DFT results

At the r²SCAN on HSE06 geometries level, the point defect Os(Ga) in gallium arsenide (GaAs) (0 charge state, S = 1/2, near-C3v symmetry) (remark: sensitive to the k-mesh) shows a spin population summed over all As atoms of 0.28 electrons, a spin population summed over all Ga atoms of 0.23 electrons and a spin population summed over all Os atoms of 0.50 electrons.